Calculations on TaNb2C3 in #155 (-1.5% uniaxial strain along [0001]) with GGA-PBEsol yield a mean lateral strain ε_lat of 0.332 %.
With GGA-PBE, we obtain for alpha-CdSO4 in Pmn21 (+1.5% biaxial strain in the (001) plane) a strain energy of 2.036 meV atom⁻¹ and a mean in-plane normal stress in the tension-positive convention of 1.635 GPa.
Calculations on HgBi2 in Fmmm with revPBE yield a near-Fermi-level density of states (DOS, window half-width ≈ 0.4 eV) of 0.382 states/eV per atom.
With GGA-PBEsol, we obtain for blue gold (AuIn2) (-0.5% biaxial strain in the (001) plane) a near-Fermi-level density of states (DOS, window half-width ≈ 0.2 eV) of 0.344 states/eV per atom, a ⟨v_F⟩ of 11.43 10⁵ m/s, a strain energy of 0.522 meV atom⁻¹ and a mean in-plane normal stress in the tension-positive convention of -0.542 GPa.